Q: What does AM05 give for a neutral vacancy on the lead sublattice (site 2 of 4) in Pb7SeTe6 (I4/mmm) (supercell size: 28 atoms, reference: pure elements) (remark: doubtful: it includes the strain energy of another functional's geometry)?
A: The E_form is 1.60 eV.